Calculated properties

Within r2SCAN, LaRhNiSnAs(101) surface (No. 129) (film thickness 11.9 Å) is found to have an E_surf of 1.05 J/m^2.